Computed values

Compound, Symmetry, Method, Modulus of rigidity (G) [GPa], Young's modulus [GPa]
calcium yttrium germanide Ca3Y2Ge5, No. 63, r2SCAN, 48, 114